Calculated properties

Cs2HF (P4/mmm) by DFT (r2SCAN) => ΔE_f -1.5 eV atom⁻¹